Q: What does LDA give for NiGe2 (space group Fm-3m) (on the lattice of NiSi2)?
A: The net spin moment is 0.00 μ_B/atom.

Task: estimate the r²SCAN result for ZrTi$_2$CuCd$_2$ (space group I4/mmm, no. 139).
Answer: net spin moment 0.50 μ_B/atom

Q: What does BEEF-vdW give for PbReF$_6$ (space group R-3, no. 148)?
A: The net spin moment is 0.38 μ_B/atom.

Task: estimate the HSE06 result for VPt$_2$Al (space group Fm-3m, no. 225).
Answer: net spin moment 0.57 μ_B/atom